crystal & space group & system & method & remark & result \\
\hline
FrAsH & C2/m & neutral F$_{\mathrm{i}}$ defect, simulation box of 36 atoms & DFT-r2SCAN & - & maximum host-atom displacement 0.601 angstrom \\
tantalum(IV) sulfide (TaS$_2$) & R-3m & Sb$_{\mathrm{Ta}}$ defect, 1/8 substitution & r²SCAN+D3(BJ) & - & density of states within about 0.4 eV of the Fermi energy 0.407 states/eV per atom \\
AuAg$_7$ & Fm-3m & Mg$_{\mathrm{Ag}}$ defect (next to 12 Ag), 1/28 substitution & PET-OMat-S (machine-learned potential) & - & energy of substitution -0.7 eV \\
Y$_3$VO$_6$ & R-3 & N$_{\mathrm{O}}$ defect (site 2 of 2), 1/24 substitution & DFT-HSE06 & - & calculated energy separation between the highest filled and lowest empty states 3.004 eV; total magnetic moment per cell 7 μB; largest atomic spin magnetic moment 1.694 μB \\
Ba$_2$PdTe & Imma & - & DFT-r2SCAN & - & electron effective mass 0.55 m₀ \\
Hf$_4$V$_4$SiGe$_3$ & Amm2 & - & SOGGA & doubtful: it includes the strain energy of another functional's geometry & ΔH$_{mix}$ relative to HfVGe (I4/mmm) and HfVSi (I4/mmm) -0.726 meV atom⁻¹ \\
MgMnIn$_4$Se$_8$ & R3m & I$_{\mathrm{Se}}$ defect (next to 4 In), 1/16 substitution & DFT-PBEsol & not the ground state & density of states within about 0.4 eV of the Fermi energy 0.183 states/eV per atom; spin polarization ratio near the Fermi energy 22.90 %; total magnetic moment per cell 8.909 μB; largest atomic spin magnetic moment 4.084 μB \\
Ta$_2$Se & P4/nmm & sheet, number of layers: 2 & r²SCAN+D3(BJ)+SOC & - & density of states within about 0.2 eV of the Fermi energy 0.601 states/eV per atom \\
VNi$_2$Si$_3$ & R3m & neutral Si$_{\mathrm{Ni}}$ defect (next to 5 Si and 3 V), simulation box of 24 atoms & DFT-r2SCAN & - & mean outward NN displacement Δr around the defect 0.032 angstrom; maximum host-atom displacement 0.441 angstrom \\
ZnAl$_3$ & C2/m & (010) slab, d$_{slab}$ = 8.4 Å & DFT-r2SCAN & - & density of states within about 0.2 eV of the Fermi energy 0.382 states/eV per atom \\
La$_3$ScO & Pm-3m & neutral H$_{\mathrm{i}}$ defect, relative to the pure elements, supercell of 35 atoms & DFT-PBEsol & - & formation enthalpy -0.8 eV \\
Fe3Sn4 & C2/m & - & SCAN+rVV10 & - & density of states within about 0.4 eV of the Fermi energy 0.474 states/eV per atom; largest atomic spin magnetic moment 2.479 μB \\
RhNiCuZn & F-43m & (110) slab, d$_{slab}$ = 6.1 Å & DFT (LDA) & doubtful: it includes the strain energy of another functional's geometry & surface energy σ 2.1 J/m2 \\
Al5P3As2 & Cm & (010) surface, 3.9 Å film & DFT-r2SCAN & - & surface energy σ 0.8 J/m2 \\
NbGe2 & P3212 & Mn substituting for Nb, 1 in 9 & HISS & - & density of states within about 0.4 eV of the Fermi energy 0.266 states/eV per atom; spin polarization ratio near the Fermi energy 4.91 %; largest atomic spin magnetic moment 4.069 μB \\
Ga4Al2AsSb5 & P1 & neutral Sb vacancy (site 5 of 5), 36-atom cell, from the pure elements & PET-MAD-S 1.6 (machine-learned potential) & - & formation enthalpy 3.3 eV \\
Fe$_3$PtPd$_3$Ni$_5$ & Pm & - & DFT-r2SCAN & - & lattice parameter a 5.291 angstrom; lattice parameter b 3.625 angstrom; c 8.286 angstrom \\
Sc$_4$Ga$_2$O & - & (100) film, thickness ≈ 8 Å, indices referred to the ordered cell & DFT-r2SCAN & - & density of states within about 0.2 eV of the Fermi energy 0.696 states/eV per atom \\
In$_2$SSe$_2$ & C2/m & sheet, number of layers: 2 & HISS & - & calculated minimum direct band gap 2.600 eV; hole conductivity effective mass (directional harmonic mean) 0.319 m₀ \\
Ti$_3$Co$_3$Pt$_2$Al$_2$ & C2/m & - & GAM & doubtful: it includes the strain energy of another functional's geometry & formation enthalpy -0.5 eV/atom \\
Au1 Cs1 P1 Rb1 & P2$_{1}$/m, No. 11 & K on the Rb site, 1 out of 8 & DFT-HSE06 & - & calculated largest energy gap near the Fermi level 1.397 eV; calculated energy separation between the highest filled and lowest empty states 1.397 eV \\
Nb$_2$Ru & - & (001) film, with a thickness of about 10 Å & PBEsol+SOC & - & work function φ 4.1 eV \\
Y3PtZn2 & P-3m1 & - & mBEEF & - & density of states within about 0.4 eV of the Fermi energy 0.557 states/eV per atom \\
LaYGeSe & R3m & Si$_{\mathrm{Ge}}$ defect, 1/7 substitution & DFT-PBEsol & - & energy of substitution 0.4 eV \\
LiLuTe2 & P-3m1 & (11-20) surface, 8.4 Å film & PET-MAD-S 1.6 (machine-learned potential) & - & surface energy σ 0.6 J/m2 \\
Co$_4$InO$_8$ & F-43m & (001) slab, d$_{slab}$ = 4.1 Å & DFT-HSE06 & doubtful: differences from other cells or methods may come from unequal k-meshes, smearings or other settings & calculated bandgap 1.8 eV \\
ordered HgS$_{0.5}$Se$_{0.5}$ & I-42d & neutral Hg$_{\mathrm{i}}$ defect, relative to the pure elements, supercell of 32 atoms & DFT (LDA) & doubtful: it includes the strain energy of another functional's geometry & formation enthalpy 1.8 eV \\
MoCr$_4$ & I4/m & (110) slab, d$_{slab}$ = 9.1 Å & DFT-HSE06 & - & density of states within about 0.2 eV of the Fermi energy 0.525 states/eV per atom \\
Pt$_5$Ni & - & (010) film, approximately 12 Å thick, with Ir on the outermost Pt sites & DFT-HSE06 & - & density of states within about 0.2 eV of the Fermi energy 0.769 states/eV per atom \\
germanium(II) oxide (GeO) & Pca2$_1$ & sheet, 1 ML & HSE06+BSE & - & ground-state direct-exciton binding energy 1.684 eV; energy of the lowest optically active exciton 2.824 eV \\
rock-salt ScS & Fm-3m & B substituting for S, 12.5% B & DFT-PBEsol & - & density of states within about 0.4 eV of the Fermi energy 0.367 states/eV per atom \\
Sc$_3$RuRh$_2$Ga$_3$ & P-62m & - & PET-OMat-S (machine-learned potential) & without LO-TO splitting & highest optical phonon frequency at Γ 243 cm-1 \\